Compound	Space group	System	Method	Remark	Result
bare W(110)	-	Ru atom (bonded to 7 C, and to 3 W of the surface) of intact adsorbed (2,4-dimethylpentadienyl)(ethylcyclopentadienyl)ruthenium, coverage 0.88 per nm²	PBEsol ΔSCF on r2SCAN+rVV10 geometries	not checked against measurements; partly dissociated, with a bond stretched by over 18%; less sure for a transition metal in a compound	core-level Ru 3d5/2 binding-energy shift (relative to Ru bonded to 10 C in gaseous Ru(EtCp)(dmpd), after adding the adsorbate-free surface's work function) -0.61 eV
GeAsSe	Pnna	C interstitial (C_i), Δμi = 0 for all elements, relative to the elemental phases	r2SCAN+rVV10 with HSE06 band edges	a lower state may be missing; not checked against measurements	formation energy (EF = Eg/2) 3.27 eV; lowest-formation-energy charge state at midgap 0.00 e
dissociative ionization of gaseous HfF2(OH)2 to HfF2(OH)⁺ + OH + 2e⁻ by electron impact	-	-	PBE0-D3(BJ)//ωB97X-D3(BJ)	not checked against measurements	0 K thermochemical limit for the reaction 13.02 eV
gas-phase electron-impact dissociative ionization HI + e⁻ → H⁺ + I + 2e⁻	-	-	ωB97M-V//ωB97X-D3(BJ)	not checked against measurements	0 K thermochemical limit for the reaction 16.38 eV
CdSe	F-43m	(111) nanotwin three interplanar spacings thick, upper and lower faces combined	LDA on r2SCAN geometries	-	change in electron potential energy across the fault in the direction of the cation face 0.040 eV
amorphous InGaZnO4 of low density (5.53 g/cm³)	-	In atom (neighbours O at 2.00, 2.08, 2.14, 2.15 and 2.65 Å; nearest metal In at 3.11 Å; 4.82 Å from the defect) at an O vacancy (charge +1; the missing O was bonded to 2 Ga and 3 Zn; nearest metals Ga at 1.6 Å, Zn at 2.3 Å, Zn at 2.4 Å, Ga at 2.4 Å and Zn at 2.4 Å)	r2SCAN meta-GGA	not checked against measurements; a learned potential made the glass; this method's Ga and In couplings were 30 to 70% too small in two measured radicals; the isotropic part lacks core polarization; this form is never the stable one in HSE06	isotropic part of the ¹¹⁵In hyperfine tensor 68.1 MHz; ¹¹⁵In hyperfine coupling tensor principal component (smallest in magnitude) 67.1 MHz; ¹¹⁵In hyperfine interaction along the principal axis of second-strongest coupling 67.3 MHz; largest-magnitude principal value of the ¹¹⁵In hyperfine tensor 70.0 MHz
the gas-phase dissociative ionization e⁻ + C4H2 → CHCCC⁺ + H + 2 e⁻	-	parent molecule: butadiyne	ωB97M-V//ωB97X-D3(BJ)	unsure, as CCSD(T) disagrees	0 K thermochemical limit for the reaction 15.43 eV
polar Pca2₁ phase of Hf0.5Zr0.5O2 with 6.25 cat.% Si	-	(111) thin film under -1% epitaxial strain, equal biaxial, one Hf15Zr15Si2O64 SQS supercell, single-domain, Cartesian 1 along the longest lattice vector of the polar cell, 3 along +P with fluorite as the zero of polarization	DFT (PBEsol)	not checked against measurements	elastic stiffness C44 78 GPa; elastic stiffness C55 51 GPa; elastic stiffness C66 100 GPa
hydrolysis of SiF3–OSi(OH)3 (a cluster mimicking SiO2) at the Si–O bond promoted by H2SO4(aq)	-	associative mechanism, 3 additional explicit waters, preformed etchant complex at 1 mol/L	LC-ωPBE-D3(BJ)/SMD//B3LYP-D4	this method missed its lab check	relative Gibbs energy of the post-reaction complex (25 °C, separated reactants as zero) 37.6 kJ/mol
beta-Si3N4	P63/m	Mg on Si's site, charge 0, Cs symmetry, local vibrational mode: the 3rd highest of 6, mostly of atoms other than the defect's Mg, in a phonon gap	r2SCAN meta-GGA	its lab check passed, but had no case like this; a nearby empty level may soften the modes too much	Δω_harm (²⁴Mg → ²⁶Mg at the defect Mg) -1.6 cm⁻¹; harmonic wavenumber shift Δν for ¹⁵N-for-¹⁴N substitution at one nitrogen atom 1.92 Å from the defect's magnesium -16.3 cm⁻¹
a free-standing (011) film of 8 cation layers cut from polar orthorhombic (Pca21) Hf0.5Zr0.5O2	-	polar axis c, Hf and Zr in alternate planes, with 1 × (O²⁻ added on the positive face and O²⁻ taken off on the negative face) per 37 Å² cell	r2SCAN+rVV10	not checked against measurements; it may have no barrier to the lower form; only metastable	interlayer separation Δz between cation planes 7 and 8 (plane 1 at the positive polar surface) 1.692 Å
Mo3Al	Pm-3n	Cl trapped at a vacancy of Al, Cl next to 11 Mo, including the vacancy's formation, Cl taken from Cl2 gas, removed Al referred to the pure element	PBEsol on rescaled r2SCAN geometries	not checked against measurements	dissolution energy neglecting zero-point vibrations 4.13 eV; energy of dissolution (r2SCAN ZPVE included) 4.14 eV
gas-phase dissociative ionization e⁻ + W(NMe2) → W + NMe2⁺ + 2 e⁻	-	-	ωB97M-V//ωB97X-D3(BJ)	not checked against measurements; includes a large, rough spin-orbit shift; a ground state's spin is unsure; the ion is taken intact, though it has a lower isomer	0 K thermochemical limit for the reaction 12.42 eV
F on O's site in amorphous In-Ga oxide (In:Ga = 1:5)	-	at an O site originally bonded to Ga at 1.91 Å, Ga at 2.06 Å, Ga at 2.07 Å, In at 2.33 Å	DD-PBE0	a learned potential made the glass; not checked against measurements; one site in one model	O vacancy filling energy relative to ½F2 (q = 0 empty, q = +1 filled, EF at the CBM, negative if exothermic) -4.00 eV; O vacancy filling energy relative to ½F2 (q = +2 empty, q = +1 filled, EF at the CBM, negative if exothermic) -5.33 eV
substitutional defect Al_S in an unsupported 2H-WS2 sheet one monolayer thick	-	-	rev-vdW-DF2	not checked against measurements	formation energy when neutral (from fcc Al and α-S) 4.08 eV
thermal ALD of Ir on Ir(111) from Ir(MeCp)(cod), then chd	-	doses: 10 Pa for 2 s then 100 Pa for 10 s, with 5 s purges, chd: 1,3-cyclohexadiene, cod: 1,5-cyclooctadiene	a mean-field microkinetic model on optB88-vdW//rev-vdW-DF2 (worse than guessing on published processes)	this model missed its lab check; the model has no sink for the precursor's carbon, so any that stays limits growth; no growth of Ir, with solid C favoured; that may be false, as this functional puts deposition too far uphill	net Ir GPC at 100 °C 0.00 atoms/nm²; net Ir GPC at 200 °C 0.00 atoms/nm²; net Ir GPC at 300 °C 0.00 atoms/nm²; net Ir GPC at 400 °C 0.00 atoms/nm²
CH3C(CH)CHC(CH2)CH3* → CH3C(CH)CHC(CH)CH3* + H* on Ru(10-15)	-	-	RPBE//rev-vdW-DF2	not checked against measurements	reaction energy for separately adsorbed reactants and products -0.40 eV
gaseous WCl4(OH)	-	name: tetrachloro(hydroxo)tungsten	ωB97M-V without VV10//ωB97X-D3(BJ)	not checked against measurements	α_iso (static, electronic) 16.6 Å^3
gaseous WO2H	-	name: hydridodioxotungsten	ωB97X-D3(BJ)	-	zero point energy (ZPE) 0.346 eV
Ag	Fm-3m	free-standing 0.46 nm diameter [100] nanowire, 4 atoms per repeat	RPBE on rescaled r2SCAN geometries	-	electronic density of states at the Fermi energy, N(EF) 0.656 states/(eV atom)
methylated a-SiO2 representing SiOCH, with surface densities of 2.8 nm⁻² for Si-CH3 and 1.4 nm⁻² for OH	-	H2 adsorbed on a full inhibitor layer of octylphosphonic acid (bound by OctPO3H2 + OH* → PC8H18O3* + H2O; 0.7 per nm²), 1.45 nm² periodic slab model	transition-state theory on ωB97M-V//r2SCAN+rVV10	r2SCAN+rVV10 missed its lab check on layers' densities and losses; one patch of a glass that a learned potential made; the slab may have a lower form	Arrhenius Ea for molecular desorption at 250 °C 0.06 eV; log10 of the first-order rate constant for molecular desorption in s⁻¹ at 150 °C 12.1; log10 of the first-order rate constant for molecular desorption in s⁻¹ at 250 °C 12.3; log10 of the first-order rate constant for molecular desorption in s⁻¹ at 350 °C 12.3; log10 of the first-order rate constant for molecular desorption in s⁻¹ at 450 °C 12.4
HF attack on a Si(OH)2F-OSi(OH)3 cluster representing SiO2 with Si–O bond rupture in aqueous medium	-	with 3 extra explicit water molecules and 1 M etchant, via an associative route	LC-ωPBE-D3(BJ)/SMD//B3LYP-D4	this method missed its lab check	free energy of the pre-reaction complex with respect to the isolated reactants at 25 °C 9.8 kJ/mol; ΔG‡(TS1) vs. separated reactants (Si–F formation, 25 °C) 40.0 kJ/mol; free energy of intermediate 1 (adduct) at 25 °C with respect to the separated reactants 18.3 kJ/mol; Gibbs free energy of the second transition state (H transfer) relative to the separated reactants at 25 °C 38.2 kJ/mol; relative Gibbs energy of the adduct INT2 (25 °C, separated reactants as zero) 35.8 kJ/mol; G_rel of the 3rd TS (Si-O bond-breaking step, T = 25 °C, zero at isolated reactants) 44.8 kJ/mol
monoclinic (P21/c) ZrO2 with Ga on 6.25% of the cation sites and Nb on 6.25% of the cation sites	-	stress-free, one quasi-random Zr28Ga2Nb2O64 cell	r2SCAN meta-GGA	-	average low-frequency dielectric constant at constant strain 21.0; smallest principal component of the clamped static dielectric tensor 17.2; intermediate principal low-frequency dielectric constant at constant strain, ionic plus electronic 22.1; maximum principal value of the clamped static dielectric tensor (constant strain) 23.8
bare α-Al2O3(0001)	-	Si atom (in C3H9OSi; bonded to O and 2 C, and to O of the surface) of reacted SiMe3(OMe) (split into C3H9OSi (on Al and O) and CH3 (on Al)), coverage 0.73 per nm²	PBEsol ΔSCF on r2SCAN+rVV10 geometries	its lab check passed, but had no case like this; other products may be lower	Si 2p3/2 core ionization energy (relative to the vacuum level of the surface with no adsorbate, calibrated using one experimental peak) 107.13 eV